Compound, Space group, Case, Functional, Remark, Result, experiment
Y2FeIrAl4, Amm2, -, r2SCAN, -, V_zz at the Ir nucleus 5.49 ×10²¹ V/m²; η_Q(Ir) 0.49; magnitude of e²qQ/h at the Ir site 108 MHz; highest pure quadrupole resonance frequency of iridium 56.3 MHz, -
Zr5Pd3, "Pmmm, No. 47", -, r2SCAN, -, interstitial electron count per f.u. 0.41, -
Ca2IrAuC, "P4/mmm, No. 123", -, r2SCAN, -, V_zz at the Ir nucleus -92.8 ×10²¹ V/m²; η_Q(Ir) 0.00, -
Tm2O2S(0001) [P-3m1] on top of GaN(111)A [F-43m], -, -, r²SCAN+rVV10 with HSE06 band edges, 4f levels left out, valence band discontinuity ΔE_v (positive if higher in Tm2O2S) 0.90 eV; conduction band discontinuity ΔE_c (positive if higher in Tm2O2S) 2.03 eV, -
CaInBr3, "Cmcm, No. 63", p-type carriers, HSE06+SOC, -, highest power factor normalised by the relaxation time at 900 K 19 ×10¹⁰ W/(m K² s), -
NaIrAs, "P4/nmm, No. 129", Mössbauer hyperfine parameters of 193Ir, r2SCAN, -, nuclear quadrupole splitting of Ir 0.78 mm/s; V_zz at the Ir nucleus 5.03 ×10²¹ V/m²; η_Q(Ir) 0.00, -
BaBi2O6, "P-31m, No. 162", "La substitutional on Ba, assuming phase equilibrium with the bulk decomposition products", r²SCAN with HSE06 band edges, further charges may be stable, "defect formation energy ΔH_D,q (q = +1, E_F = E_V) -1.47 eV", -
WCr2B4, "Immm, No. 71", -, r²SCAN+SOC, -, m_L(W) with the spin axis along [1 0 −0.80] -0.003 Bohr magnetons; m_L(Cr) with the spin axis along [1 0 −0.80] 0.017 Bohr magnetons, -
hafnium titanate, "I4_1/a, No. 88", Nb substitutional on Ti, r²SCAN with HSE06 band edges, further charges may be stable, classical energy barrier for hole capture by multiphonon emission at charge 0 4.12 eV, -
Ca2Pd3AuSi4, "P-4m2, No. 115", -, r2SCAN, -, magnitude of e²qQ/h at the Au site 6.96 MHz; highest pure quadrupole resonance frequency of gold 3.48 MHz, -
bcc rubidium, -, -, optB86b-vdW, -, elastic tensor component C33 3.5 GPa; elastic tensor component C44 2.2 GPa; elastic tensor component C66 2.2 GPa, "C44 1.71 GPa (cubic, single crystal, 170 K)"
Mn3Co4As, "I4/mmm, No. 139", -, r²SCAN+SOC, -, magnetocrystalline anisotropy K -0.049 MJ/m³; anisotropy energy E_ani -0.0040 meV per magnetic atom, -
CsAlGeSe3, Cmcm, -, r²SCAN+rVV10 shifted to the HSE06 gap, -, photon energy at which the direct absorption coefficient reaches 10 μm⁻¹ 2.03 eV; direct absorption coefficient at 589 nm 14 per μm, -
RhPtSn2, "Pmc2_1, No. 26", -, r2SCAN, -, V_zz at the Pt nucleus -10.5 ×10²¹ V/m²; η_Q(Pt) 0.65, -
YCo2AsN, Cmcm, -, r²SCAN+SOC, -, Co orbital moment for magnetization along the c axis 0.055 Bohr magnetons; N orbital moment for magnetization along the c axis 0.003 Bohr magnetons, -
ZnAlON, "Pmc2_1, No. 26", "N on the O site, assuming phase equilibrium with the bulk decomposition products", r²SCAN with HSE06 band edges, -, midgap formation energy 1.01 eV, -